| Formula | Case | Functional | Remark | Result |
|---|---|---|---|---|
| gas-phase dissociative ionization e⁻ + HfBr(NMe2)2 → HfBr(NMe2) + NMe2⁺ (rearranged) + 2 e⁻ | - | B2GP-PLYP-D3(BJ)//ωB97X-D3(BJ) | not checked against measurements; the spin-orbit correction may lower a closed shell slightly too much | thermodynamic threshold (T = 0 K) 9.69 eV |
| B3 aluminum phosphide | Fe_Al, charge-neutral, N↑ − N↓ = 5 | r2SCAN + T-matrix and Boltzmann transport | this method missed its lab check; leaves out scattering by the defect's spin or reorientation | κ_lat(300 K) at a defect concentration of 1×10¹⁷ cm⁻³ 106 W m⁻¹ K⁻¹; κ_L at 300 K with 1 × 10¹⁸ defects/cm³ 105 W m⁻¹ K⁻¹; phonon contribution to the thermal conductivity at 300 K with 1 × 10¹⁹ defects per cm³ 97.1 W m⁻¹ K⁻¹; phononic thermal conductivity at 300 K with 1 × 10²⁰ defects per cubic centimeter 64.4 W m⁻¹ K⁻¹; lattice thermal conductivity (LTC) with 1 × 10^21 defects/cm^3 at T = 300 K 26.9 W m⁻¹ K⁻¹ |